Calculated properties

Calculations on Ti2CrSe4 (C2/m) with DFT-r2SCAN yield a density of 5.41 g/cm³, an energy above competing phases of -1 meV/atom, a cohesive energy of 4.47 eV/atom and a states at Fermi level of 0.24 per eV per atom.